We ran GGA-PBEsol on Ge-site Bi (Bi_Ge) in quartz-type GeO₂ (16.7% Bi substitution) and found that its total magnetization of the cell is 1 μ_B and its largest local spin magnetic moment μ_spin is 0.254 μ_B. When Mg-site Ni (Ni_Mg) in Br6 Mg2 V1 (space group P-31m) (1-in-6 replacement) is calculated with vdW-DF-C09 (remark: doubtful: the moment doesn't fit the electron count, so bands are partly filled on this k-mesh), the total magnetization of the cell is 10.17 μ_B and the largest local spin magnetic moment μ_spin is 2.745 μ_B. When N-site C (C_N) (next to 1 Si) in N2 Si1 Zn1 (space group R3m) (1-in-14 replacement) is calculated with GGA-PBE (remark: doubtful: the moment doesn't fit the electron count, so bands are partly filled on this k-mesh), the total magnetization of the cell is 0.777 μ_B and the largest local spin magnetic moment μ_spin is 0.157 μ_B. We ran r²SCAN on Hg-site Cu (Cu_Hg) in wurtzite HgS (space group P6₃mc) (1-in-18 replacement) (remark: doubtful) and found that its total magnetization of the cell is 0.296 μ_B and its largest local spin magnetic moment μ_spin is 0.097 μ_B. When a neutral Ga monovacancy (V_Ga) in Al2 Ga1 In1 O6 (space group R3) (40 atoms per supercell) is calculated with AM05, the total magnetization of the cell is 3 μ_B and the largest local spin magnetic moment μ_spin is 0.406 μ_B. When a neutral Mg monovacancy (V_Mg) in rutile-type MgH₂ (48 atoms per supercell) is calculated with mBJ, the total magnetization of the cell is 2 μ_B and the largest local spin magnetic moment μ_spin is 0.165 μ_B. When O-site N (N_O) (3-fold site) in Li1 Na1 Nb2 O6 (space group R3) (8.33% N substitution) is calculated with GGA-PBEsol, the total magnetization of the cell is 0.999 μ_B and the largest local spin magnetic moment μ_spin is 0.482 μ_B. We ran mBJ on a neutral Al monovacancy (V_Al) (4-fold site) in θ-Al₂O₃ (space group C2/m) (30 atoms per supercell) and found that its total magnetization of the cell is 3 μ_B and its largest local spin magnetic moment μ_spin is 0.770 μ_B. When Al12 As13 Ga6 P3 Si2 (space group P3) (well-separated dopants) is calculated with GGA-PBE (remark: doubtful: the moment doesn't fit the electron count, so bands are partly filled on this k-mesh), the total magnetization of the cell is 0.789 μ_B and the largest local spin magnetic moment μ_spin is 0.044 μ_B. We ran GGA-PBEsol on Ti-site Ta (Ta_Ti) in O6 Si2 Ti1 (space group C222) (1-in-4 replacement) and found that its total magnetization of the cell is 1 μ_B and its largest local spin magnetic moment μ_spin is 0.575 μ_B. When Nb substituting for Zr in cubic CaZrO3 (space group Pm-3m) (25% Nb) is calculated with r²SCAN (remark: doubtful: the moment doesn't fit the electron count, so bands are partly filled on this k-mesh), the total magnetization of the cell is 0.718 μ_B and the largest local spin magnetic moment μ_spin is 0.356 μ_B. We ran GGA-PBE on O-site N (N_O) (site 3 of 4) in Ge3 O8 Si1 (space group P2/m) (12.5% N substitution) and found that its total magnetization of the cell is 1 μ_B. We ran GGA-PBE on a neutral Ga monovacancy (V_Ga) (site 4 of 5) in Al1 Ga5 N6 (space group Cm) (36 atoms per supercell) and found that its total magnetization of the cell is 3 μ_B and its largest local spin magnetic moment μ_spin is 0.654 μ_B. We ran PBE+U on a neutral Zn monovacancy (V_Zn) in Mg1 O2 Zn1 (space group R-3m) (32 atoms per supercell) and found that its total magnetization of the cell is 2 μ_B and its largest local spin magnetic moment μ_spin is 0.275 μ_B. We ran r2SCAN+D3(BJ)-ATM on Al-site Cd (Cd_Al) (site 2 of 4) in Al4 S1 Se3 (space group P3m1) (1-in-16 replacement) and found that its total magnetization of the cell is 1 μ_B and its largest local spin magnetic moment μ_spin is 0.065 μ_B. When Sr-site K (K_Sr) in B4 S7 Sr1 (space group Pmn2₁) (1-in-4 replacement) is calculated with PBEsol+D3 (remark: doubtful), the total magnetization of the cell is 0.405 μ_B and the largest local spin magnetic moment μ_spin is 0.097 μ_B. We ran r²SCAN on a neutral Cl monovacancy (V_Cl) (site 1 of 3) in Br1 Cl5 Rb1 Tl5 (space group Pmmm) (24 atoms per supercell) (remark: doubtful) and found that its total magnetization of the cell is 0.111 μ_B and its largest local spin magnetic moment μ_spin is 0.006 μ_B. We ran mBJ on As-site Sn (Sn_As) (site 1 of 2) in As2 Ga1 Li1 Na2 (space group Cmce) (1-in-8 replacement) and found that its total magnetization of the cell is 1 μ_B and its largest local spin magnetic moment μ_spin is 0.426 μ_B. We ran r²SCAN on a neutral Ti monovacancy (V_Ti) in a sheet of S2 Ti1 (48 atoms per supercell) (remark: doubtful: the moment doesn't fit the electron count, so bands are partly filled on this k-mesh) and found that its total magnetization of the cell is 1.5 μ_B and its largest local spin magnetic moment μ_spin is 0.192 μ_B. When O-site Cl (Cl_O) in calcite-type CrBO₃ (16.7% Cl substitution) is calculated with GGA-PBEsol, the total magnetization of the cell is 7 μ_B and the largest local spin magnetic moment μ_spin is 3.254 μ_B. We ran GGA-PBEsol on C-site B (B_C) in C1 O4 Si1 (space group C222₁) (1-in-4 replacement) and found that its total magnetization of the cell is 0.968 μ_B and its largest local spin magnetic moment μ_spin is 0.106 μ_B. When a neutral S monovacancy (V_S) in NaCl-type GdS (32 atoms per supercell) is calculated with GGA-PBEsol (remark: not the ground state; doubtful), the total magnetization of the cell is 109.2 μ_B. When Al-site Pb (Pb_Al) (site 1 of 2) in Al5 Ga1 N6 (space group P31m) (1-in-15 replacement) is calculated with r²SCAN, the total magnetization of the cell is 1 μ_B and the largest local spin magnetic moment μ_spin is 0.192 μ_B. When Ta substituting for Cr in CrO3 (space group Ama2) (12.5% Ta) is calculated with PBE+D3(BJ), the total magnetization of the cell is 1.001 μ_B and the largest local spin magnetic moment μ_spin is 0.481 μ_B.